{"compound": "an α-In2Se3-type monolayer of In2Se3", "system": "at -2% biaxial strain, in a form that is polar, but stacked as AbBaC, on the polar form's lattice", "method": "r2SCAN+rVV10", "remark": "not checked against measurements", "energy relative to the polar form [meV per 5-atom cell]": 10.10}